Calculated properties

formula & system & functional & remark & electric quadrupole coupling constant C_Q of the O-17 nucleus [MHz] \\
\hline
amorphous oxide with a metal composition of In:Ga:Zn = 2:1:1 & O atom (bonded to 2 In and 1 Ga; 3.47 Å from the defect) at an O vacancy holding two H (charge +2; as one H on metal and a hydroxyl; the missing O was bonded to 2 In and 2 Zn; nearest metals Zn at 1.9 Å, In at 2.2 Å, In at 2.2 Å, Zn at 2.6 Å and Zn at 3.5 Å) & HSE06 on r2SCAN geometries & such values missed their lab check; a learned potential made the glass & 5.29 \\
amorphous oxide with a metal composition of In:Ga:Zn = 4:2:3 & O atom (bonded to 2 In and 1 Ga; 2.64 Å from the defect) at an O vacancy holding two H (charge +2; as one H on metal and a hydroxyl; the missing O was bonded to 4 In; nearest metals In at 2.1 Å, In at 2.3 Å, In at 2.6 Å, In at 2.6 Å and In at 3.3 Å) & LAK on r2SCAN geometries & such values missed their lab check; a learned potential made the glass & 3.51 \\